DFT results

Calculations on Au(100) [Fm-3m] on a ZnAl₂Se₄(001) [I-4] substrate, fit 2 with r2SCAN+rVV10 yield a shortest distance across of 2.52 Å and an interface dipole of -0.426 eV.
With r2SCAN+rVV10, we obtain for Au(111) [Fm-3m] on a NaInS₂(10-14) [R-3m] substrate a shortest distance across of 2.66 Å and an interface dipole of 1.09 eV.
With r2SCAN+rVV10, we obtain for Pt(111) [Fm-3m] on an YAlO₃(100) [Pnma] substrate a shortest distance across of 2.07 Å and an interface dipole of 1.37 eV.
With r2SCAN+rVV10, we obtain for Fm-3m Pt(100) on Fm-3m MgO(100) a shortest distance across of 2.16 Å and an interface dipole of 1.92 eV.